Simulation summary

NbRhIn (space group Immm) by DFT (r2SCAN) => unscreened free-carrier plasma energy ħω_p 4.01 eV, minimum unscreened plasma energy over polarizations 3.18 eV, lowest plasmon energy 15.55 eV, quasi-static Q_LSPR (−ε_1/ε_2) at 633 nm 0.07, absorptance averaged over the solar spectrum in the opaque limit 40 %, T_lum (film thickness 10 nm) 18 %
intermetallic YTi₂Pd₈ (space group C2/m) by DFT (r2SCAN) => Im ε_inter at ħω = 0.5 eV 65, Im ε_inter at ħω = 0.75 eV 43, Im ε_inter at ħω = 1 eV 34, Im ε_inter at ħω = 1.25 eV 27, Im ε_inter at ħω = 1.5 eV 24, Im ε_inter at ħω = 2 eV 24
manganese vanadium fluoride MnVF₄ (space group P2₁/c) by r²SCAN+U shifted to the HSE06 gap => static index of refraction (electronic only) 1.53, ion-clamped dielectric constant 2.33, 589 nm refractive index 1.54, Δn (long-wavelength limit) 0.012, refractive-index anisotropy at 589 nm 0.011, Abbe number (ν_d) 58
intermetallic NiIr₄Ga₅ (space group P4/mmm) by DFT (r2SCAN) => bulk modulus B_0 229 GPa